Relaxed structures from a DFT study of a free-standing 0.47 nm diameter [0001] nanowire of TaSi2 (P6222); 8 atoms per repeat

They can include metastable forms, forms that only their symmetry keeps from distorting, and reference structures, such as a clean host or a free molecule. Many lattices were held, and may come from another functional.

A wire (5 Si and 3 Ta atoms), relaxed in PBEsol:
8
Lattice="6.5561 0 0 0 14.9 0 0 -7.45 12.9038" pbc="T F F"
Si 1.222 2.95 4.827
Si 3.149 4.5 4.827
Si 5.463 3.725 5.539
Ta 3.192 2.814 6.753
Ta 1.18 4.636 6.753
Si 0.85 2.194 7.474
Si 3.521 5.255 7.474
Ta 5.463 3.725 7.968

A wire (5 Si and 3 Ta atoms, spin-polarized), relaxed in r2SCAN:
8
Lattice="6.5561 0 0 0 14.9 0 0 -7.45 12.9038" pbc="T F F"
Si 1.207 2.92 4.822
Si 3.164 4.53 4.822
Si 5.463 3.725 5.502
Ta 3.194 2.802 6.702
Ta 1.177 4.648 6.702
Si 0.902 2.225 7.562
Si 3.468 5.224 7.562
Ta 5.463 3.725 7.94
